First-principles data

With r2SCAN with the gap of HSE06, with independent particles, we obtain for 3C-SiC [F4̄3m] a k_film(193 nm) of 0.51 and an optical constant n of the film at a wavelength of 193 nm of 3.73.

Calculations on orthorhombic potassium aluminum antimonide KAlSb₄ [Pnma] (temperature: 600, bands: hse06, carriers: electrons, doping: 19) with AMSET without the carriers' screening of phonons (r2SCAN's bands fitted to HSE06's, with spin-orbit coupling) yield an intrinsic electron–polar-phonon scattering rate at 600 K of 31.1 per ps and a Seebeck coefficient calculated with AMSET at 600 K and an electron concentration of 10¹⁹ cm⁻³ of -243 μV/K.